Calculated properties

CoPt₂ (No. 71) by PBEsol => density of states within about 0.2 eV of the Fermi level 0.983 states/eV per atom, mean Fermi velocity 3.779 10⁵ m/s, spin polarisation near the Fermi level -36.74 %, largest spin moment on one atom 1.945 μB
HfNi6Sn (P-6m2) by rev-vdW-DF2 => density of states within about 0.2 eV of the Fermi level 0.465 states/eV per atom
Ga₂ZnZr (No. 123) by HSE06 => density of states within about 0.2 eV of the Fermi level 0.223 states/eV per atom, mean Fermi velocity 9.574 10⁵ m/s, shear modulus (Hill average) 73.21 GPa, Young's modulus (Hill average) 179.3 GPa, elastic constant C11 203.3 GPa, elastic constant C12 56.78 GPa
Mo2GeSi3 (P4mm) by LDA => density of states within about 0.2 eV of the Fermi level 0.097 states/eV per atom
BaRhSnGe2 (I4mm) by r2SCAN+SOC => density of states within about 0.2 eV of the Fermi level 0.352 states/eV per atom
AlNb₂ (No. 139) by r²SCAN => density of states within about 0.2 eV of the Fermi level 1.018 states/eV per atom, mean Fermi velocity 2.825 10⁵ m/s
ordered TiGa₀.₅Al₀.₅ (No. 225), same cell size and shape as Sc₂GaAl by LDA => density of states within about 0.2 eV of the Fermi level 1.584 states/eV per atom, mean Fermi velocity 2.275 10⁵ m/s, largest spin moment on one atom 0.000 μB
AgGaSi5 (P4/mmm), on the lattice of AgGaAl5 by HSE06 => density of states within about 0.2 eV of the Fermi level 0.342 states/eV per atom
W3Rh (Immm), on the lattice of W3Ag by HSE06 => density of states within about 0.2 eV of the Fermi level 0.743 states/eV per atom, mean Fermi velocity 3.967 10⁵ m/s
CHfInTa (No. 187), same cell size and shape as TaNbInC by PBEsol => density of states within about 0.2 eV of the Fermi level 0.292 states/eV per atom
Al₃Rh₂Ti (No. 123) by PBEsol => density of states within about 0.2 eV of the Fermi level 0.421 states/eV per atom, shear modulus (Hill average) 90.74 GPa, Young's modulus (Hill average) 230.2 GPa, elastic constant C11 294.6 GPa, elastic constant C12 92.32 GPa, elastic constant C13 131.4 GPa
Ba₄Zn (No. 87) by optB88-vdW => density of states within about 0.2 eV of the Fermi level 1.174 states/eV per atom
BaSbAs (Amm2), at 4.5 GPa by r²SCAN (remark: doubtful) => density of states within about 0.2 eV of the Fermi level 0.274 states/eV per atom
hcp Al (No. 194), [11̄00], [0001] shear strain component = +1.2% by PBEsol => density of states within about 0.2 eV of the Fermi level 0.411 states/eV per atom, mean Fermi velocity 14.95 10⁵ m/s, energy relative to the unstrained cell 0.422 meV/atom, shear stress 0.476 GPa
Ag₂Au (No. 139) by AM05 => density of states within about 0.2 eV of the Fermi level 0.283 states/eV per atom, mean Fermi velocity 11.62 10⁵ m/s
MoN₄TiZr₂ (No. 65) by HISS => density of states within about 0.2 eV of the Fermi level 0.166 states/eV per atom
N₄ScZr₃ (No. 221) by OFR2 => density of states within about 0.2 eV of the Fermi level 0.294 states/eV per atom
ZnZr₂ (No. 194) by vdW-DF-cx => density of states within about 0.2 eV of the Fermi level 1.458 states/eV per atom
TiTaNb2 (F-43m) by r²SCAN => density of states within about 0.2 eV of the Fermi level 1.729 states/eV per atom, mean Fermi velocity 4.210 10⁵ m/s, Drude plasma energy (mean over directions) 7.557 eV, resistivity times mean free path, ρλ (mean over directions) 4.297 10⁻¹⁶ Ω m²
Ba₂SrZn₂ (No. 164) by r²SCAN => density of states within about 0.2 eV of the Fermi level 1.092 states/eV per atom, Drude plasma energy (mean over directions) 2.923 eV, Drude plasma energy (in the basal plane) 2.650 eV, Drude plasma energy (along c) 3.405 eV, resistivity times mean free path, ρλ (mean over directions) 20.60 10⁻¹⁶ Ω m², resistivity times mean free path, ρλ (in the basal plane) 23.70 10⁻¹⁶ Ω m²
AlCu₂W (No. 99) by r²SCAN => density of states within about 0.2 eV of the Fermi level 0.366 states/eV per atom, mean Fermi velocity 5.416 10⁵ m/s, Drude plasma energy (mean over directions) 5.086 eV, Drude plasma energy (in the basal plane) 5.444 eV, Drude plasma energy (along c) 4.282 eV, resistivity times mean free path, ρλ (mean over directions) 12.31 10⁻¹⁶ Ω m²
Ge₅Sn (No. 44) by LDA => density of states within about 0.2 eV of the Fermi level 0.015 states/eV per atom
AgCu₃Pd₂ (No. 123) by BEEF-vdW => density of states within about 0.2 eV of the Fermi level 0.246 states/eV per atom
Cu₃In₂Ni (No. 164), under biaxial strain of -1.2% in the (101̄0) plane by PBEsol => density of states within about 0.2 eV of the Fermi level 0.328 states/eV per atom, energy relative to the unstrained cell 1.257 meV/atom, mean in-plane stress, positive in tension -0.839 GPa